| formula | theory | Ec(AlP0.625Sb0.375) - Ec(GaAs) [eV] | Ev(GaAs) - Ev(AlP0.625Sb0.375) [eV] | calculated energy gap of GaAs [eV] | calculated energy gap of AlP0.625Sb0.375 [eV] |
|---|---|---|---|---|---|
| GaAs/AlP0.625Sb0.375 on GaAs(001) | HSE06 with spin–orbit coupling | -0.0438 | 0.0374 | 1.30 | 1.30 |